Simulation summary

rev-vdW-DF2 run on amorphous SiO₂ with 4.1 OH/nm², band of the rock of CH2 bonded to C and N (mixed with the rock of CH3 bonded to C; the lower in wavenumber of 2 such; 3 modes per cell) at the reacting site before the step O-H* + O-Hf(NEtMe)3* → (O)2Hf(NEtMe)2* + HNEtMe (earlier: Hf(NEtMe)4 binds at O-H and loses NEtMe as HNEtMe), 1.5 nm² cell (remark: such values missed their lab check in r2SCAN+rVV10; one small patch, and a learned potential made the glass) finished: intensity-weighted band centre (harmonic) = 773 cm^-1
r2SCAN+rVV10 run on AlN(10-10) with 1 ML NH₂ atop surface Al and 1 ML H atop surface N (one per site), band of the N-H stretch of hydrogen-bonded NH bonded to three Al (one mode per cell) at the reacting site after the step N-H* + MoO2Cl2 → N-MoO2Cl* + HCl, 0.9 nm² cell (remark: the product may have lower forms) finished: harmonic wavenumber = 3202 cm^-1, ω_harm (D in place of H) = 2339 cm^-1
DFT-r2SCAN run on ordered Hf₀.₅Zr₀.₅O₂ (Pc), Hᵢ–Y_Zr center, polar orthorhombic phase, Hf and Zr in alternate (001) planes, charge -2, C1 symmetry, local vibrational mode: the 3rd highest of 3 finished: harmonic wavenumber = 1111 cm^-1, ω_harm (96-site cell, 1 k-point) = 1113 cm^-1, harmonic wavenumber with deuterium substituted for the hydrogen atom of the defect = 830 cm^-1
DFT-PBEsol run on Si(110) covered with hydrogen except at the reacting site, band of the bend of SiH bonded to two Cl and Si (the higher in wavenumber of 2 such; one mode per cell) at the reacting site after the step SiHCl3(g) → SiHCl2* + Cl* (at two bonded surface atoms (bare Si and bare Si)), 1.3 nm² cell (remark: the product may have lower forms) finished: harmonic wavenumber = 742 cm^-1
DFT-r2SCAN run on monoclinic HfO₂, Nᵢ–Ti_Hf center, charge +3, C1 symmetry, local vibrational mode: the 2nd highest of 2 (remark: its lab check passed, but had no case like this; the structure may be metastable in r2SCAN; may lie within the host's longitudinal optical band) finished: harmonic wavenumber = 855 cm^-1, harmonic mode frequency ω at a supercell size of 96 sites = 857 cm^-1, harmonic LVM frequency (defect nitrogen as ¹⁵N instead of ¹⁴N) = 843 cm^-1, harmonic vibrational frequency with ¹⁸O substituted for ¹⁶O at an O site 1.40 Å from the defect N atom = 847 cm^-1
rev-vdW-DF2 run on H/diamond(111) (one H on each outermost C), band of the antisymmetric Hf-Cl stretch of Cl bonded to Hf (2 modes per cell) at the reacting site after the step C-H* + HfCl4 → C-HfCl3* + HCl, 0.9 nm² cell (remark: the product may have lower forms) finished: intensity-weighted band centre (harmonic) = 363 cm^-1
ωB97X-D3(BJ) run on gaseous CuBr2, name: copper dibromide finished: harmonic wavenumber of normal mode 1 of 4 in order of increasing frequency = 22 cm^-1, harmonic wavenumber of normal mode 2 of 4 in order of increasing frequency = 46 cm^-1, harmonic wavenumber of normal mode 3 of 4 in order of increasing frequency = 222 cm^-1, harmonic wavenumber of normal mode 4 of 4 in order of increasing frequency = 405 cm^-1
DFT-PBEsol run on 2×1-reconstructed (001) face of Si₀.₂₅Ge₀.₇₅ otherwise covered with hydrogen, band of the symmetric Ge-H stretch of GeH3 bonded to Si (2 modes per cell) at the reacting site after the step Ge2H6(g) → GeH3* + GeH3* (at the two atoms of one dimer (bare Si and bare Si)), 2.5 nm² cell (remark: the product may have lower forms) finished: intensity-weighted band centre (harmonic) = 2055 cm^-1
rev-vdW-DF2 run on β-Si3N4(0001) with 6.0 NH2 and 6.0 NH per nm², band of the C-H stretch of CH3 bonded to N (the highest in wavenumber of 3 such; one mode per cell) at the reacting site after the step N-H* + HfCp(NMe2)3 → N-Hf(C5H5)(NMe2)2* + HNMe2, 1.5 nm² cell (remark: such values missed their lab check in r2SCAN+rVV10; the product may have lower forms) finished: harmonic wavenumber = 3078 cm^-1
rev-vdW-DF2 run on 4H-SiC(0001):OH (1 OH per top Si), band of the O-H stretch of hydrogen-bonded OH bonded to Si (3 modes per cell) at the reacting site before the step O-H* + SiMe3(NMe2) → O-SiMe3* + HNMe2, 1.0 nm² cell (remark: an idealized termination) finished: intensity-weighted band centre (harmonic) = 3497 cm^-1
RPBE at r2SCAN's lattice run on InGaZnO4 (P2/m), N on O's site, Ga and Zn ordered in rows, charge -1, Cs symmetry, local vibrational mode: the 2nd highest of 2 (remark: its lab check passed, but had no case like this; may lie within the host's longitudinal optical band) finished: harmonic wavenumber = 699 cm^-1
DFT-r2SCAN run on diamond-cubic Ge (Fd-3m), Hᵢ–N_Ge center, at the measured lattice, charge 0, C3v symmetry, local vibrational mode: the highest of 4, mainly a stretch of N-H (remark: rough, as the stretch pulls hard on its neighbours) finished: harmonic wavenumber = 2665 cm^-1, ω_harm (64-site cell, 1 k-point) = 2657 cm^-1, harmonic wavenumber with deuterium substituted for the hydrogen atom of the defect = 1950 cm^-1, harmonic LVM frequency (defect nitrogen as ¹⁵N instead of ¹⁴N) = 2658 cm^-1
HSE06 at r2SCAN's lattice run on α-Al₂O₃ (R-3c), Hᵢ–Zr_Al center, charge 0, C3 symmetry, local vibrational mode: the highest of 2, mainly a stretch of Zr-H finished: harmonic wavenumber = 2301 cm^-1
HSE06 at r2SCAN's lattice run on monoclinic ZrO2 (P21/c), interstitial N, charge +3, C1 symmetry, local vibrational mode: the 2nd highest of 3, mainly a stretch of O-N (remark: its lab check passed, but had no case like this) finished: harmonic wavenumber = 1344 cm^-1
ωB97X-D3(BJ) run on gaseous Sn(NH2)⁺, singlet, cation of: amidotin finished: harmonic wavenumber of normal mode 1 of 6 in order of increasing frequency = 532 cm^-1, harmonic wavenumber of normal mode 2 of 6 in order of increasing frequency = 589 cm^-1, harmonic wavenumber of normal mode 3 of 6 in order of increasing frequency = 706 cm^-1, harmonic wavenumber of normal mode 4 of 6 in order of increasing frequency = 1558 cm^-1, harmonic wavenumber of normal mode 5 of 6 in order of increasing frequency = 3538 cm^-1, harmonic wavenumber of normal mode 6 of 6 in order of increasing frequency = 3630 cm^-1